Calculated properties

| Formula | Space group | Functional | Remark | Result |
|---|---|---|---|---|
| TiMnRh2 | Fm-3m | DFT (PBE) | - | largest atomic magnetic moment 3.75 μB; spontaneous magnetization 0.96 T; magnitude of the spin polarization at the Fermi level 30 %; energy gain of the FM state over the most stable alternative spin configuration 38 meV per magnetic atom |
| Cr2MoO6 | P42/mnm | r2SCAN meta-GGA | - | largest atomic magnetic moment 2.30 μB; spontaneous magnetization 0.00 T; energy gain of the FM state over the most stable alternative spin configuration -30 meV per magnetic atom |
| LuNpF6 | Pmn21 | r2SCAN meta-GGA | the magnetic order is undecided | largest atomic magnetic moment 3.49 μB; spontaneous magnetization 0.00 T; energy gain of the FM state over the most stable alternative spin configuration 0.0 meV per magnetic atom |
| RaIrF6 | R-3 | r2SCAN meta-GGA | the magnetic order is undecided | largest atomic magnetic moment 0.51 μB; spontaneous magnetization 0.10 T; energy gain of the FM state over the most stable alternative spin configuration 0.0 meV per magnetic atom |
| OsO2F | C2221 | r2SCAN meta-GGA | - | largest atomic magnetic moment 0.75 μB; spontaneous magnetization 0.00 T; magnitude of the spin polarization at the Fermi level 0.0 %; energy gain of the FM state over the most stable alternative spin configuration -57 meV per magnetic atom |
| MnInCl3 | Pm-3m | r2SCAN+U | - | largest atomic magnetic moment 4.45 μB; spontaneous magnetization 0.00 T; energy gain of the FM state over the most stable alternative spin configuration -43 meV per magnetic atom |
| MnFeO4 | Cmmm | r2SCAN meta-GGA | the magnetic order is undecided | largest atomic magnetic moment 2.46 μB; spontaneous magnetization 0.22 T; magnitude of the spin polarization at the Fermi level 93 %; energy gain of the FM state over the most stable alternative spin configuration -144 meV per magnetic atom |
| Co6Fe3Ge3O16 | P1 | r2SCAN meta-GGA | - | largest atomic magnetic moment 3.74 μB; spontaneous magnetization 0.00 T; energy gain of the FM state over the most stable alternative spin configuration -38.7 meV per magnetic atom |
| LiV3O6 | C2 | r2SCAN meta-GGA | - | largest atomic magnetic moment 1.05 μB; spontaneous magnetization 0.49 T; magnitude of the spin polarization at the Fermi level 100 %; energy gain of the FM state over the most stable alternative spin configuration 23.8 meV per magnetic atom |
| Tl7Cu2F11 | Amm2 | r2SCAN meta-GGA | - | largest atomic magnetic moment 0.73 μB; spontaneous magnetization 0.00 T; energy gain of the FM state over the most stable alternative spin configuration -45.3 meV per magnetic atom |
| Mn3CrO4 | P-42m | r2SCAN+U | - | largest atomic magnetic moment 4.05 μB; spontaneous magnetization 0.12 T; energy gain of the FM state over the most stable alternative spin configuration -155 meV per magnetic atom |
| UPt4Hg | F-43m | DFT (PBE) | - | largest atomic magnetic moment 1.86 μB; spontaneous magnetization 0.00 T; magnitude of the spin polarization at the Fermi level 0.0 %; energy gain of the FM state over the most stable alternative spin configuration -4 meV per magnetic atom |
| RbNpF6 | Fm-3m | r2SCAN meta-GGA | the magnetic order is undecided | largest atomic magnetic moment 1.77 μB; spontaneous magnetization 0.10 T; energy gain of the FM state over the most stable alternative spin configuration 0.0 meV per magnetic atom |
| NaFeIr2O8 | P2 | r2SCAN+U | - | largest atomic magnetic moment 3.74 μB; spontaneous magnetization 0.00 T; magnitude of the spin polarization at the Fermi level 0.0 %; energy gain of the FM state over the most stable alternative spin configuration -34 meV per magnetic atom |
| hexagonal MnNiGe | P63/mmc | r2SCAN meta-GGA | - | largest atomic magnetic moment 3.73 μB; spontaneous magnetization 0.00 T; magnitude of the spin polarization at the Fermi level 0.0 %; energy gain of the FM state over the most stable alternative spin configuration -18 meV per magnetic atom |
| CaAgCu4O8 | I-4 | r2SCAN meta-GGA | the magnetic order is undecided | largest atomic magnetic moment 0.38 μB; spontaneous magnetization 0.08 T; magnitude of the spin polarization at the Fermi level 100 %; energy gain of the FM state over the most stable alternative spin configuration 0.0 meV per magnetic atom |